DFT results

We ran r²SCAN on actinium magnesium rhenium oxide (AcMgReO₆) (space group P312, No. 149) and found that its distance to the next valence band is 0.12 eV.

When Na2LaReN4 (space group Pmn21) is calculated with r²SCAN, the distance to the next valence band is 0.00 eV.

When C17H14O7 (space group P-1) is calculated with r²SCAN+rVV10, the distance to the next valence band is 0.07 eV.

When CaTbCuSe₂S (space group Cmcm, No. 63) is calculated with r²SCAN, the distance to the next valence band is 0.00 eV.

We ran r²SCAN on tsumgallite (gallium oxyhydroxide) and found that its distance to the next valence band is 0.00 eV.

When cadmium tetrabromoaluminate (space group C2/m, No. 12) is calculated with r²SCAN+rVV10, the distance to the next valence band is 0.07 eV.

When LiTaRuSi (space group F-43m) is calculated with r²SCAN, the distance to the next valence band is 0.00 eV.

We ran r²SCAN+rVV10 on cesium rubidium beryllium arsenide (CsRbBe₂As₂) (space group Cm, No. 8) and found that its distance to the next valence band is 0.35 eV.

We ran r²SCAN+rVV10 on sodium neodymium dysprosium telluride (Na₃Nd₂DyTe₆) (space group C2/m, No. 12) and found that its distance to the next valence band is 0.00 eV.

When intermetallic TaMnCoGa (space group F4̄3m, No. 216) is calculated with r²SCAN, the distance to the next valence band is 0.00 eV.

We ran r²SCAN+rVV10 on C8H7N3O3S (space group P-1) and found that its distance to the next valence band is 0.00 eV.

We ran r²SCAN on potassium platinum oxide (K₂PtO₃) (space group P6₃/mcm, No. 193) and found that its distance to the next valence band is 0.00 eV.

When H₂SeO₄ (space group P2₁2₁2₁, No. 19) is calculated with r²SCAN+rVV10, the distance to the next valence band is 0.00 eV.

When Tl₂MgSiS₄ (space group I4̄2m, No. 121) is calculated with r²SCAN, the distance to the next valence band is 0.37 eV.

We ran r²SCAN on La2AcO4Br (space group P4/mmm) and found that its distance to the next valence band is 0.09 eV.

We ran r²SCAN on Na₅Ho₄Si₄O₁₆F (space group I4̄, No. 82) and found that its distance to the next valence band is 0.00 eV.

When strontium tungsten nitride (Sr₂WN₃) (space group P1̄, No. 2) is calculated with r²SCAN, the distance to the next valence band is 1.58 eV.

We ran r²SCAN+rVV10 on AlPSe₄ (space group I222, No. 23) and found that its distance to the next valence band is 0.68 eV.

When Rb₂CeBr₄Cl₂ (space group C2/m, No. 12) is calculated with r²SCAN+rVV10, the distance to the next valence band is 0.17 eV.

When rubidium magnesium bromide (Rb₆MgBr₈) (space group Fm3̄m, No. 225) is calculated with r²SCAN+rVV10, the distance to the next valence band is 0.00 eV.

When Sr₂P₇Br (space group P2₁/m, No. 11) is calculated with r²SCAN, the distance to the next valence band is 0.03 eV.

When alpha-lithium praseodymium tungstate is calculated with r²SCAN, the distance to the next valence band is 0.02 eV.

We ran r²SCAN+rVV10 on C₂H₆N₁₀ (space group P1̄, No. 2) and found that its distance to the next valence band is 0.12 eV.

When ordered Sr₀.₅Ca₀.₅As (space group P6̄2m, No. 189) is calculated with r²SCAN+rVV10, the distance to the next valence band is 0.00 eV.